Calculated properties

Compound & Space group & Functional & r2SCAN gap without SOC [eV] \\
\hline
ammonium hexachloropalladate & P2_1/c, monoclinic & r²SCAN & 1.29 \\
CsHBrF & Pm & r²SCAN & 5.06 \\
CuInZrSe3 & P21/m & r²SCAN & 0.35 \\
Li3GeF7 & Cm, monoclinic & r²SCAN & 6.53 \\
Ta3SBr4Cl3 & P3m1, trigonal & r²SCAN & 1.10 \\
RaRe2O8 & P-3m1, trigonal & r²SCAN & 4.44 \\
Rb2SnBrCl5 & I4mm, tetragonal & r²SCAN & 2.54 \\
CaCl2F2 & C2/m, monoclinic & r²SCAN & 3.01 \\
TaSeO5 & P1, triclinic & r²SCAN & 3.66 \\
C6H16B10 & P-1, triclinic & r²SCAN & 4.52 \\
Sb2OSe2 & Cmc2_1, orthorhombic & r²SCAN & 0.60 \\
NaAlSe2 & I4/mcm, tetragonal & r²SCAN & 2.99 \\
Sn2SiF8 & C2/m, monoclinic & r²SCAN & 4.63 \\
Pb4HgF10 & R-3m, rhombohedral & r²SCAN & 2.80 \\
KCd2AcF8 & I-4m2, tetragonal & r²SCAN & 4.97 \\
ZrNbO4 & C2/m & r²SCAN & 0.30 \\
Bi2O2BrCl & P4mm, tetragonal & r²SCAN & 2.76 \\
CsKZrS3 & C2/c & r²SCAN & 2.41 \\
Pb2B2S5 & P4_12_12, tetragonal & r²SCAN & 1.99 \\
C2H4O2N2 & P21/c & r²SCAN & 3.84 \\
Cs4AsH & C2/c, monoclinic & r²SCAN & 0.98 \\
Cs3Pb2(CO3)3I & C2/m, monoclinic & r²SCAN & 3.84 \\
CaGa2Se2S2 & Cccm, orthorhombic & r²SCAN & 2.51 \\
La2OSeF2 & P63/m & r²SCAN & 2.98 \\
K2U2MoO10 & P2_1/c, monoclinic & r²SCAN & 2.13 \\
Cs6Te2Se & Immm, orthorhombic & r²SCAN & 2.23 \\
Cs3BiU2S9 & P-3m1, trigonal & r²SCAN & 0.75 \\
CsAgYBr5 & C2/c & r²SCAN & 3.34 \\
CdInBr3 & Pnma, orthorhombic & r²SCAN & 2.31 \\
Cs3BaCd2Cl9 & P-3m1, trigonal & r²SCAN & 3.93 \\
Rb2GeO2S & P-1, triclinic & r²SCAN & 3.47 \\
Tl3AgS2 & C2/m, monoclinic & r²SCAN & 0.94 \\